First-principles data

GeSi2N4 in Pm, no. 6, C_N (site 4 of 8), 12.5% C | PW91 | net spin moment of the cell: 1 μB | largest spin moment on one atom: 0.229 μB
pseudocubic In2CdSe4, neutral V_In, 28-atom cell | DFT (r2SCAN) | net spin moment of the cell: 1 μB | largest spin moment on one atom: 0.092 μB
cotunnite-type CaH2, Cu_Ca, 1 in 8 | optB86b-vdW (remark: doubtful: the moment doesn't fit the electron count, so bands are partly filled on this k-mesh) | net spin moment of the cell: 0.899 μB | largest spin moment on one atom: 0.273 μB
AlInS3 in R-3, no. 148, Zn_Al, 1 in 6 | DFT (PBE) (remark: doubtful: the moment doesn't fit the electron count, so bands are partly filled on this k-mesh) | net spin moment of the cell: 0.761 μB | largest spin moment on one atom: 0.070 μB
Ge2SiN4 in R3m, no. 160, Ga_Si (6-fold site), 1 in 4 | DFT (PBEsol) (remark: doubtful: the moment doesn't fit the electron count, so bands are partly filled on this k-mesh) | net spin moment of the cell: 0.602 μB | largest spin moment on one atom: 0.049 μB
ordered MoSe1.5Te0.5 in P3m1, no. 156, neutral V_Mo (next to 3 Se and 3 Te), 24-atom cell | DFT (PBE) (remark: doubtful: the moment doesn't fit the electron count, so bands are partly filled on this k-mesh) | net spin moment of the cell: 0.700 μB | largest spin moment on one atom: 0.054 μB
ordered NaMnAs0.5Sb0.5 in P4mm, no. 99, neutral V_Sb, 24-atom cell | PBEsol+U (remark: doubtful) | net spin moment of the cell: 0.023 μB | largest spin moment on one atom: 4.310 μB
InZn7S8 in P3m1, no. 156, middle pair | DFT (PBE) (remark: doubtful: the moment doesn't fit the electron count, so bands are partly filled on this k-mesh) | net spin moment of the cell: 1.106 μB | largest spin moment on one atom: 0.164 μB